DFT results

Crystal & Space group & Functional & Result \\
\hline
Ag2ScAlO4 (silver scandium aluminum oxide) & P-3m1 & r2SCAN meta-GGA & u_rms,∥c(Ag, 298 K) 0.067 Å; u_rms of Ag perpendicular to c at 298 K 0.103 Å; u_rms,∥c(Sc, 298 K) 0.094 Å; u_rms of Sc perpendicular to c at 298 K 0.060 Å; u_rms,∥c(Al, 298 K) 0.071 Å; u_rms of Al perpendicular to c at 298 K 0.070 Å \\
K3EuV2O8 (potassium europium vanadium oxide) & P2_1/m & r2SCAN meta-GGA & phonon cutoff frequency 938 cm⁻¹; highest zone-center longitudinal optical phonon frequency 938 cm⁻¹; mean vibrational frequency 322 cm⁻¹; θ_D (from mean phonon frequency) 619 K; maximum phonon gap width Δω_max 319 cm⁻¹; zero-point energy 60.0 meV/atom \\